DFT results

crystal  symmetry  system  method  remark  result
the gas-phase dissociative electron attachment e⁻ + BCl2(OSiH3) → BCl(OSiH3) + Cl⁻  -  -  ωB97M-V//ωB97X-D3(BJ)  not checked against measurements  minimum energy thermochemically required for the reaction at 0 K 1.63 eV
hydrolysis of the Si-Si bond in SiF₃-SiH₃ (a cluster model of silicon) in aqueous solution  -  associative mechanism, in pure water, 3 extra water molecules treated explicitly  PBE0-D3(BJ)/SMD//B3LYP-D4  this method missed its lab check  ΔG‡(25 °C, largest rise from reactants or any earlier minimum) 96.1 kJ/mol; per-bond log10 TST rate (rate in s⁻¹) in water alone at T = 25 °C -4.0
amorphous In-Ga-Zn oxide (In:Ga:Zn = 2:1:1)  -  O atom (bonded to 2 In, 1 Ga and 1 Zn; 3.29 Å from the defect) at interstitial H (charge +1; as a hydroxyl; nearest metals Zn at 2.4 Å, Ga at 2.5 Å, In at 2.7 Å, Zn at 2.8 Å and Ga at 3.1 Å)  HSE06 on r²SCAN geometries  such values missed their lab check; a learned potential made the glass  ¹⁷O C_Q 2.55 MHz
Al3 Ni2  No. 164  randomly located aluminum vacancy defects (V_Al), 3.0 defects per 100 lattice sites, i.e. 5% of the Al sublattice  GGA-PBEsol  -  density of states at the Fermi level 0.31 states/(eV atom)